Simulation summary

- YPt2Ga3 (space group P6/mmm): optB88-vdW density of states within about 0.2 eV of the Fermi energy 0.357 states/eV per atom
- CaAu2Ag2 (space group I4/mmm): optB88-vdW formation energy -0.4 eV/atom
- AlZnScO4 (space group #74): PBEsol formation energy -2.8 eV/atom
- MoV2TiO6 (space group #146), +2.4% biaxial strain in the (11-20) plane: PBEsol (remark: doubtful: two programs disagree under PBEsol) energy relative to the unstrained structure 10.04 meV atom⁻¹
- Cs2PbI4 (space group C2/m): r2SCAN lowest zone-centre optic mode frequency (negative when imaginary) 32.33 cm^-1
- Ba3SrTaNbO9 (space group P3m1): WC (remark: doubtful: it includes the strain energy of another functional's geometry) formation energy -3.0 eV/atom
- Mg2SeTe (space group P3m1), -1.5% biaxial strain in the (0001) plane, other dimensions held: r2SCAN energy relative to the unstrained structure 4.321 meV atom⁻¹, mean in-plane normal stress in the tension-positive convention -1.580 GPa
- HfTlRbF6 (space group #149), on the lattice of CsTlHfF6: HSEsol calculated direct gap E_g,dir 6.500 eV
- Ni4MoNbSi6 (space group #6): HSE06 calculated band gap 0.0 eV
- RhNaTe2 (space group #160): PET-OMat-S (machine-learned potential) compression modulus 38 GPa
- Zn7S3Te4 (space group #44): rVV10 (remark: doubtful: it includes the strain energy of another functional's geometry) formation energy -0.6 eV/atom
- LuPd2Si2 (space group I4/mmm): SevenNet-l3i5 (machine-learned potential) average volume per atom 17 Å^3/atom
- Al4GaPSb4 (space group #160), +3% biaxial strain in the (0001) plane, other dimensions held: vdW-DF-cx (remark: doubtful: the gap is so narrow that the bands may be crossed or inverted) calculated direct gap E_g,dir 0.065 eV
- Cr2Mn3Al (space group P4/mmm): LDA calculated band gap 0.0 eV
- CuAg3O2 (space group C2/m): r2SCAN (remark: doubtful: the cell and its end members may not have kept one structure) Cu2O–Ag2O mixing energy (Cmcm endmembers as reference) -47.25 meV atom⁻¹
- PbIr2Sc (space group #225): PBEsol (remark: doubtful: the cell is unstable against strain in DFT) elastic modulus C11 -38.64 GPa, elastic modulus C12 283.8 GPa, elastic modulus C44 76.22 GPa